{"formula": "rutile TiO₂", "sg": "P4₂/mnm", "case": "osmium replacing titanium (OsTi), charge +2, spin 1, about C2h symmetry, nucleus: Ti with 6 O at 1.90 to 2.10 Å, 3.65 Å from the atom with the most spin, mean of 2 alike", "xc": "PBEsol on HSE06 geometries", "remark": "hardly checked against measurements for such a metal", "isotropic hyperfine parameter a for ⁴⁷Ti [MHz]": -1.90, "axial component of the ⁴⁷Ti hyperfine tensor, (A∥ − a_iso)/2 [MHz]": -0.33}